Calculated properties

r2SCAN predicts that ZnRe2N4 [No. 194] has a magnetization M of 0.00 Bohr magnetons per atom.
r2SCAN predicts that Hf2Au [No. 194] has a magnetization M of 0.00 Bohr magnetons per atom.
r²SCAN+U+rVV10 gives NaNi2CoO6 [No. 141] a magnetization M of 0.00 Bohr magnetons per atom.
r2SCAN gives HfFe7Co16Sn7P [No. 216] a magnetization M of 1.41 Bohr magnetons per atom.
HSE06+D3 predicts that Bi2SnBr2 [R-3m] has a magnetization M of 0.00 Bohr magnetons per atom.
r2SCAN predicts that CoPt7 [Fm-3m] has a magnetization M of 0.59 Bohr magnetons per atom.
HSE06 predicts that Be4B6O13 [R3m] has a magnetization M of 0.00 Bohr magnetons per atom.
r2SCAN gives Sc7TiV7O28(CO4) [No. 42] a magnetization M of 0.00 Bohr magnetons per atom.
r2SCAN predicts that HfGeO4 [No. 13] has a magnetization M of 0.00 Bohr magnetons per atom.
PBEsol predicts that B-Nb2O5 [C2/c] has a magnetization M of 0.00 Bohr magnetons per atom.
r2SCAN predicts that MgZn2Be3S6 [Pc] has a magnetization M of 0.00 Bohr magnetons per atom.
r2SCAN gives Sc3ZrN [No. 166] (remark: the magnetic order is undecided) a magnetization M of 0.00 Bohr magnetons per atom.